Calculations on Zr3CuZn2 (space group P4/mmm) with DFT (r2SCAN) yield a colour CIELAB (L*) of 79, a colour CIELAB (a*) of 0.00, a colour CIELAB (b*) of 5 and a colour CIELAB (C*) of 5.

With DFT (r2SCAN), we obtain for TaRu2P (space group Cmcm) a colour CIELAB (L*) of 80, a colour CIELAB (a*) of 2, a colour CIELAB (b*) of 1 and a colour CIELAB (C*) of 2.

Calculations on orthorhombic YGe (space group Pnma) with DFT (r2SCAN) yield a colour CIELAB (L*) of 72, a colour CIELAB (a*) of -2, a colour CIELAB (b*) of -3 and a colour CIELAB (C*) of 3.

With DFT (r2SCAN), we obtain for orthorhombic PbNiY (space group Pnma) a colour CIELAB (L*) of 72, a colour CIELAB (a*) of 1, a colour CIELAB (b*) of 1 and a colour CIELAB (C*) of 2.

Calculations on orthorhombic In2RhLa (space group Cmcm) with DFT (r2SCAN) yield a colour CIELAB (L*) of 77, a colour CIELAB (a*) of 0.00, a colour CIELAB (b*) of 0.00 and a colour CIELAB (C*) of 0.00.

With r2SCAN+rVV10, we obtain for monoclinic zirconium tritelluride (space group P21/m) a colour CIELAB (L*) of 67, a colour CIELAB (a*) of 3, a colour CIELAB (b*) of 2 and a colour CIELAB (C*) of 4.

Calculations on tetragonal Sn2AgPdBa (space group I-4m2) with DFT (r2SCAN) yield a colour CIELAB (L*) of 71, a colour CIELAB (a*) of 8, a colour CIELAB (b*) of 1 and a colour CIELAB (C*) of 8.

With DFT (r2SCAN), we obtain for tetragonal Al17Au3La5 (space group I4mm) a colour CIELAB (L*) of 81, a colour CIELAB (a*) of 2, a colour CIELAB (b*) of 0.00 and a colour CIELAB (C*) of 2.